a-InGaZnO (In:Ga:Zn = 1:1:2), O atom (bonded to 3 Ga and 1 Zn; to 2 Ga and 1 Zn without the defect; 3.24 Å from the defect) at an O vacancy (charge 0; the missing O was bonded to 2 Ga and 1 Zn; nearest metals Ga at 1.6 Å, Ga at 1.6 Å, Zn at 2.4 Å, Zn at 3.2 Å and Zn at 3.6 Å) by HSE06 on r2SCAN geometries (remark: such values missed their lab check; a learned potential made the glass) -> ¹⁷O quadrupolar coupling constant C_Q -2.61 MHz
amorphous indium-zinc oxide (2:1 In:Zn), O atom (bonded to 3 In; 3.99 Å from the defect) at interstitial H (charge -1; as a hydroxyl; nearest metals In at 2.3 Å, Zn at 2.3 Å, In at 2.4 Å, In at 2.5 Å and In at 2.9 Å) by LAK on r2SCAN geometries (remark: such values missed their lab check; a learned potential made the glass; it may ionize in a larger cell; metals trap two of the electrons, and in HSE06 such forms are almost never as stable as charge +1; includes a lasting rearrangement of the glass) -> ¹⁷O quadrupolar coupling constant C_Q 3.72 MHz
amorphous InGaZnO4 of low density (4.75 g/cm³), O atom (bonded to 1 In and 2 Ga at 1.83 to 2.27 Å), defect-free, quenched sample 3 by r2SCAN with semicore states (remark: such values missed their lab check; a learned potential made the glass) -> ¹⁷O quadrupolar coupling constant C_Q 5.01 MHz
amorphous form of Ga2O3, O atom (bonded to 3 Ga at 1.80 to 1.92 Å) (the lower in coupling of 2 such), defect-free quenched configuration #2 by LAK on r2SCAN geometries (remark: such values missed their lab check; a learned potential made the glass) -> ¹⁷O quadrupolar coupling constant C_Q 4.01 MHz